First-principles data

amorphous SiO2 with 1.4 free OH per nm², ligand transfer O* + CH3COCl → O-CO(CH3)* + Cl*, which hands Cl to a top Si atom (originally bonded to 4 O), 1.45 nm² cell by rev-vdW-DF2//r2SCAN+rVV10 (remark: not checked against measurements; a higher saddle may lie on the way; a lower path may exist; one patch of a glass that a learned potential made; the barrier may be largely the molecule's release from another site; the site is in a strained three-membered ring; the surface is metastable, as it has a lower form) => energy barrier from the adsorbed state 1.63 eV, TS energy relative to separated reactants 0.80 eV, reverse activation energy 2.02 eV
Si46N32C26H28 model of a-SiCN:H at 21 at% H, reaction Si-H + HCl → Si-Cl + H2 of one molecule with one Si-H bond, at the bond with the lowest transition state found by r2SCAN on r2SCAN+rVV10 geometries (remark: barely checked against measurements; the glass is a bond-switching model; this glass's gap and easiest reactions may be those of defects; probably about 0.2 eV too low, to judge by coupled cluster on molecules) => reaction barrier measured from the molecule's most stable state beside the bond 1.03 eV
zinc-blende ZnS(110) with 2/3 ML molecular H2S and 1/3 ML dissociated H2S (SH + H), ML counted per top Zn, reaction S-H* + TiCl4 → S-TiCl3* + HCl (first ligand exchange), 1.22 nm² cell by rev-vdW-DF2//r2SCAN+rVV10 (remark: r2SCAN+rVV10 missed its lab check on barriers; the reference surface relaxed to a lower form) => energy barrier measured from the adsorbed state 0.73 eV, transition state energy with respect to the isolated reactants 0.19 eV, reverse barrier from the adsorbed products 0.34 eV, overall kinetic barrier for reaction and desorption (largest cumulative climb between any state and a later one) 0.73 eV
a-SiC:H with 42 at.% H (modeled as Si40C44H60), reaction Si-C + HBr → Si-Br + H-C of one molecule with one Si-C bond, at one 1.9 Å bond picked for a low transition state, with the attacked Si bonded to 4 C, and the leaving C to 4 Si at angles of 84°, 104° and 136° to the bond by PBE0-D3(BJ) on r2SCAN+rVV10 geometries (remark: barely checked against measurements; the glass is a bond-switching model; probably about 0.2 eV too low, to judge by coupled cluster on molecules; the highest of 2 saddles; the molecule is no longer intact at the start) => reaction barrier measured from the molecule's most stable state beside the bond 0.55 eV
hydroxylated w-ZnO(10-10) (3.0 terminal OH, 3.0 bridging OH and 3.0 H2O per nm²), reaction O-H* + SiH3(NiPr2) → O-SiH3* + HNiPr2 (first ligand exchange), 1.34 nm² cell by rev-vdW-DF2//r2SCAN+rVV10 (remark: r2SCAN+rVV10 missed its lab check on barriers; a higher saddle may lie on the way; a lower path may exist; the saddle covers only a later part of the step; the saddle may be that of another motion) => reaction barrier, largest energy increase from a minimum to a saddle 0.27 eV, transition state energy with respect to the isolated reactants -0.32 eV
(-111) surface of β-ZrF4, ligand transfer F* + SiCl3(CH3) → Cl* + SiFCl2(CH3), which hands Cl to a top Zr atom (originally bonded to 6 F), 1.80 nm² cell by ωB97M-V//r2SCAN+rVV10 (remark: r2SCAN+rVV10 missed its lab check on barriers) => energy barrier from the adsorbed state 1.03 eV, TS energy relative to separated reactants 0.39 eV, reverse barrier from the adsorbed products 1.26 eV, overall barrier height with desorption, max(E_j − E_i) for state j after state i 1.03 eV
hydroxylated cubic bixbyite In2O3(111) with 3.4 bridging OH groups per nm², reaction O-InMe(dmp)* + H2O → O-In(OH)(dmp)* + CH4 (co-reactant's ligand exchange; following O-H* + InMe2(dmp) → O-InMe(dmp)* + CH4; the grafted In is bonded to one O and one OH of the surface; dmp = 3-dimethylaminopropyl), 1.78 nm² cell by rev-vdW-DF2//r2SCAN+rVV10 (remark: r2SCAN+rVV10 missed its lab check on barriers; a higher saddle may lie on the way; the barrier may be largely the molecule's release from another site; the saddle covers only part of the step) => energy barrier measured from the adsorbed state 1.34 eV, transition state energy with respect to the isolated reactants 0.35 eV, reverse barrier from the adsorbed products 1.32 eV
clean Si(001)-2×1, reaction Si(SiH3)4(g) → Si(SiH3)3* + SiH3* (dissociative adsorption; the two halves go to facing atoms of two dimer rows) at whichever two nearby dimer atoms give the lowest path (bare Si and bare Si), 2.36 nm² cell by HSE06-D3(BJ)//r2SCAN+rVV10 (remark: r2SCAN+rVV10 missed its lab check on barriers; a barrierless path may exist; a lower path may exist; a spin crossing wasn't calculated; other bonds change too; the saddle covers only part of the step; the saddle may be that of another motion) => energy barrier measured from the adsorbed state 0.08 eV, transition state energy with respect to the isolated reactants -1.11 eV, reverse activation energy 3.58 eV, maximum uphill energy along the reaction pathway, from any state to any later one 0.08 eV